Na₂Ba₆Nb₂O₁₇P₂ (P3̄m1, trigonal)
functional: DFT (r2SCAN)
⟨q_Bader⟩(Na): 0.88 e
⟨q_Bader⟩(Ba): 1.62 e
⟨q_Bader⟩(Nb): 2.79 e
⟨q_Bader⟩(P): 3.84 e
⟨q_Bader⟩(O): -1.45 e

SnPtMnO₆ (P4₂nm, tetragonal)
functional: hybrid DFT (HSE06)
calculated E_g^dir: 2.07 eV
calculated E_g (with SOC): 1.92 eV

MgCaGe (Pnma, orthorhombic)
functional: DFT (r2SCAN)
E_hull: 0.0 meV per atom
cohesive energy: 3.22 eV atom⁻¹
mass per unit volume: 3.28 g/cm^3

La2Ru2In (Immm)
functional: DFT (r2SCAN)
mean interband ε″ (800–2500 nm): 35